Calculations on a pair made of a Ca-for-Al substitution and an O-for-N substitution in wurtzite aluminium nitride in P6₃mc (charge +1, spin 1/2, about C1 symmetry, nucleus: Al with 4 N at 1.85 to 1.90 Å, 1.9 Å from the atom with the most spin) with HSE06 yield an e²qQ/h of ²⁷Al of 6.15 MHz, a quadrupole asymmetry parameter of 0.78, a local spin population from Voronoi analysis of -0.004 electrons, a N_s↑ − N_s↓ in the atom's PAW sphere of -0.003 electrons, a spin-up minus spin-down p occupation in the atom's PAW sphere of -0.006 electrons and a d-orbital spin population in the atom's PAW sphere of 0.003 electrons.
With DD-PBE0 on HSE06 geometries, we obtain for a pair made of a Ca-for-Al substitution and a Cl-for-O substitution in alpha-aluminium oxide in R-3c (charge +1, spin 1/2, about C1 symmetry, nucleus: Al with 6 O at 1.85 to 1.97 Å, 1.87 Å from the atom with the most spin) (remark: the sign means little, as η is near 1) an e²qQ/h of ²⁷Al of -1.23 MHz.